First-principles data

1. ordered Hf₀.₂₅Zr₀.₇₅O₂ in P1, niobium-on-zirconium substitution, at (0.53, 1.0, 0.5), Wyckoff 1a: DD-RSH-CAM transition level above valence band (+1/0) 4.16 eV, transition level below conduction band (+1/0) 2.39 eV, transition level above valence band (0/-1) 4.71 eV, transition level below conduction band (0/-1) 1.84 eV
2. Ag5(PO4)Se in P4/nmm, interstitial Ag: r2SCAN with HSE06 band edges transition level above valence band (+1/0) 1.33 eV, transition level below conduction band (+1/0) 0.02 eV
3. CdGa₄As₄S in R3m, antisite arsenic on the sulfur sublattice: DD-RSH-CAM transition level above valence band (0/-1) 0.04 eV, transition level below conduction band (0/-1) 1.39 eV
4. monoclinic HfO₂ in P2₁/c, silicon-on-hafnium substitution adjacent to a fluorine interstitial: HSE06 hybrid DFT (remark: the host may rearrange around Si_Hf–F_i(0); Si_Hf–F_i can rearrange into a lower defect) transition level above valence band (0/-1) 1.33 eV, transition level below conduction band (0/-1) 4.36 eV
5. ordered ZnSe₀.₇₅S₀.₂₅ in R3m, fluorine-on-sulfur substitution: HSE06 hybrid DFT transition level above valence band (+1/-1) 2.01 eV, transition level below conduction band (+1/-1) 0.46 eV
6. Ag₃NbS₄ in P4̄3m, nickel-on-niobium substitution: HSE06 hybrid DFT (remark: further charges may be stable) transition level above valence band (0/-1) 0.73 eV, transition level below conduction band (0/-1) 1.83 eV, transition level above valence band (-1/-2) 2.01 eV, transition level below conduction band (-1/-2) 0.55 eV, transition level above valence band (-2/-3) 2.42 eV, transition level below conduction band (-2/-3) 0.14 eV
7. hexagonal GeO₂, phosphorus-on-germanium substitution adjacent to an oxygen monovacancy: PBE0 (remark: P_Ge–v_O(0) is lower with its parts further apart) transition level above valence band (+1/0) 5.10 eV, transition level above valence band (0/-1) 5.31 eV
8. Nb₃SBr₇ in P3m1, oxygen-on-bromine substitution, 3d position, fractional coordinates 0.83, 0.17, 0.73: r2SCAN+rVV10 with HSE06 band edges transition level above valence band (+1/0) 0.38 eV, transition level below conduction band (+1/0) 1.23 eV, transition level above valence band (0/-1) 1.22 eV, transition level below conduction band (0/-1) 0.39 eV
9. Ga8As7P in F-43m, Si on Ga's site, site 16e at 0.13 0.13 0.13: HSE06 hybrid DFT transition level above valence band (+1/0) 1.49 eV, transition level below conduction band (+1/0) 0.00 eV
10. cubic Dy₂O₃, sodium-on-dysprosium substitution, at (0, 0, 0), Wyckoff 8a: r2SCAN with HSE06 band edges (remark: further charges may be stable; 4f levels left out) transition level above valence band (-1/-2) 1.48 eV, transition level below conduction band (-1/-2) 4.01 eV
11. SrSc₂(SeO₃)₄ in P1̄, oxygen self-interstitial: HSE06 hybrid DFT (remark: further charges may be stable) transition level above valence band (0/-2) 3.38 eV, transition level below conduction band (0/-2) 2.24 eV
12. bismuthinite (Bi₂S₃) in Pnma, magnesium-on-bismuth substitution, 4c position, (x, y, z) = (0.34, 0.25, 0.97): r2SCAN+rVV10 with HSE06 band edges transition level above valence band (+1/-1) 0.64 eV, transition level below conduction band (+1/-1) 1.35 eV